First-principles data

A B dopant on a Sn site (BSn) in alpha-tin(II) oxide (1 in 16) was studied in SevenNet-l3i5 (machine-learned potential) (remark: doubtful: it includes the strain energy of another functional's geometry), where its substitution energy E_sub equals -0.83 eV.
Within PBEsol, a (010) slab of Ga₃Al₂NP₄ (space group Cm) (3.7 Å film) is found to have an IP of 5.91 eV.
Within r2SCAN, a neutral Ni-on-Co antisite (next to 7 Co and 5 Ni) in Co4Ni3 (space group P63/m) (28-atom cell, Ni-rich) is found to have a defect formation energy of 0.04 eV.
Nb₃WRh₄Ni₈ (space group I4/mmm) was studied in MACE-MPA-0 (machine-learned potential), where its arithmetic mean of the Voigt and Reuss shear moduli equals 114.1 GPa, its Young's modulus E in the Hill approximation equals 297.6 GPa, its largest normal-mode wavenumber at the simulation cell's Brillouin-zone center equals 244.5 cm⁻¹, its E_mix (ref. WRhNi₂ and NbRhNi₂, both P4/mmm) equals -13.75 meV per atom, its Voigt-Reuss-Hill Poisson ratio ν_VRH equals 0.304 and its vL (polycrystal) equals 6.204 km s⁻¹.
Within r2SCAN, Fe₂Si (diiron silicide) (space group P-62m) is found to have a magnetization M of 1.43 Bohr magnetons per atom.
Within HSE06, MoAs₂ (molybdenum diarsenide) (space group C2/m) (remark: doubtful: it includes the strain energy of another functional's geometry) is found to have an E_f of -0.32 eV per atom.
A (10-10) slab of LaY₂In₆ (space group P6/mmm) (22.1 Å film) was studied in LDA, where its work function Φ equals 4.29 eV.
Within r2SCAN, a neutral missing S atom (VS) in NiPS (space group Pca2₁) (24-atom cell) is found to have an electronic density of states near the Fermi level (within about 0.4 eV) of 0.528 states/eV per atom.
Within PBEsol, a (10-10) slab of CaLa₂Te₃ (space group P-3m1) (3.9 Å film) is found to have a work function Φ of 3.77 eV.
Within LDA, neutral N on the P site (NP) (site 1 of 3) in Al₃NP₂ (space group P-4m2) (48-atom cell, from the pure elements) (remark: doubtful: it includes the strain energy of another functional's geometry) is found to have a defect formation energy of -1.28 eV.
The (11-20) surface of SrCoAsO6 (space group P312) (9.7 Å film) was studied in r2SCAN, where its conduction band minimum below the vacuum level equals 6.54 eV.
Ag₈Ga (space group I4/mmm) was studied in HSE12s, where its electronic density of states near the Fermi level (within about 0.2 eV) equals 0.229 states/eV per atom.